Simulation summary

Formula & System & Functional & Remark & Thermochemical threshold E_th(0 K) [eV] \\
\hline
gas-phase dissociative ionization e⁻ + NMe3 → CH2NMe2 + H⁺ + 2 e⁻ & parent molecule: trimethylamine & ωB97M-V//ωB97X-D3(BJ) & - & 17.31 \\
gas-phase dissociative ionization e⁻ + PH2(NEt2) → PH2⁺ + NEt2 + 2 e⁻ & - & CCSD(T)//ωB97X-D3(BJ) & not checked against measurements & 12.54 \\
gas-phase dissociative ionization e⁻ + GeEt → Ge + C2H5⁺ + 2 e⁻ & - & ωB97M-V//ωB97X-D3(BJ) & not checked against measurements; an atom's spin-orbit lowering may be too small & 10.42 \\
polar dissociation of an isolated GeCl3Br molecule to GeCl2Br⁺ and Cl⁻ by electron impact & - & CCSD(T)//ωB97X-D3(BJ) & not checked against measurements & 8.56 \\